With vdW-DF3-opt2, we obtain for Cd2AsI [No. 122] (at p = 2 GPa) a theoretical direct band gap of 0.544 eV.
Calculations on NaInSe2 [No. 122] (cell parameters taken from NaGaSe2) with WC yield a theoretical direct band gap of 1.489 eV.
Calculations on AgAl3As2Te2 [No. 115] (+1.6% biaxial strain parallel to (100)) with DD-RSH-CAM yield a theoretical direct band gap of 1.654 eV.
With HISS, we obtain for Al4AsBi3 [No. 25] (cell parameters taken from Al4AsSb3) a theoretical direct band gap of 1.069 eV.
Calculations on Cd5ZnSSe5 [No. 146] (-0.5% biaxial strain parallel to (0001)) with HSE12s yield a theoretical direct band gap of 1.859 eV, a total energy per atom referenced to zero strain of 0.407 meV atom⁻¹ and a direction-averaged in-plane stress σip (positive for tension) of -0.480 GPa.
With DFT (PBEsol), we obtain for ScTl2InCl6 [R3] (+3% uniaxial strain along [1-100]) a theoretical direct band gap of 2.644 eV.
Calculations on In2AlP2As [I-4m2] (+1.6% biaxial strain in the (001) plane) with M06-SX yield a theoretical direct band gap of 1.774 eV.
Calculations on tungsten(IV) telluride (WTe2) [No. 160] with DFT (LDA) yield a theoretical direct band gap of 1.054 eV.
With rVV10, we obtain for antimony sulfide bromide (SbSBr) [No. 12] (at p = 8 GPa) a theoretical direct band gap of 1.277 eV. Experimentally, SbSBr (Pnma) at ambient pressure has an optical gap of 2.2 eV (approximate, light absorption).
Calculations on KCl2F [No. 123] with hybrid DFT (HSE06) yield a theoretical direct band gap of 3.853 eV.
Calculations on silicon(IV) bromide (SiBr4) [No. 121] with HSE06+D3 yield a theoretical direct band gap of 5.748 eV.
Calculations on Y2O2S [P-3m1] (on the lattice of Bi2O2S) with DFT (PBEsol) yield a theoretical direct band gap of 2.837 eV.